DFT results

We ran PBEsol on HSE06 geometries on a fluorine-for-oxygen substitution paired with a lanthanum-for-hafnium substitution in baddeleyite-type HfO₂ (charge -1, spin 1/2, on the O site with 3 Hf at a mean 2.08 Å, about C1 symmetry, nucleus: La with 6 O at 2.22 to 2.43 Å and 1 F at 2.34 Å, part of the defect, 4.23 Å from the atom with the most spin) (remark: this charge is never the stable one) and found that its ∫(ρ↑ − ρ↓) dV over the atom's Voronoi cell is 0.001 electrons.